r²SCAN+rVV10 gives GeSb₂S₄ in R3m a ΔE (vs. I4̄m2 phase) of -50.50 meV per atom.